Computed values

Calculations on AgAlSc2 (Fm-3m) with r²SCAN yield a D_calc of 4.67 g/cm^3, a decomposition energy (negative if stable) of 6 meV/atom and a total density of states (TDOS) at E_F of 0.58 per eV per atom.